Calculated properties

According to r²SCAN+rVV10, a neutral As monovacancy (V_As) in Al2SbAs [P-4m2] (As-rich) has an energy of formation of 4.35 eV.